Electrons in Ag2MgSiS4 [I-4] was studied in r²SCAN + SOC, where its thermopower at 900 K for a doping level of 1e+18 cm⁻³ equals -464 μV/K, its thermopower at 900 K for a doping level of 1e+19 cm⁻³ equals -270 μV/K and its thermopower at 900 K for a doping level of 1e+20 cm⁻³ equals -108 μV/K.